monoclinic Sn₃Zr₂Y₄N₃ [C2/c] by r2SCAN → average Bader volume per Y atom 15.3 Å3, average Bader volume per Zr atom 15.5 Å3, average Bader volume per Sn atom 32.4 Å3, average Bader volume per N atom 15.1 Å3
Ba3HfS5 [I4/mcm] by r²SCAN+rVV10 → average Bader volume per Ba atom 26.6 Å3, average Bader volume per Hf atom 14.2 Å3, average Bader volume per S atom 32.2 Å3
Hf3Ti3In2 [Immm] by r2SCAN → average Bader volume per Hf atom 22.1 Å3, average Bader volume per Ti atom 15.3 Å3, average Bader volume per In atom 25.1 Å3
monoclinic ZrAuKSe₃ [P2₁/m] by r²SCAN+rVV10 → average Bader volume per K atom 20.5 Å3, average Bader volume per Au atom 21.9 Å3, average Bader volume per Zr atom 13.3 Å3, average Bader volume per Se atom 31.6 Å3